Simulation summary

| compound | space group | theory | magnetic moment [μB/atom] |
|---|---|---|---|
| rhombohedral Ca13Y6F43 | R3 | DFT (r2SCAN) | 0.02 |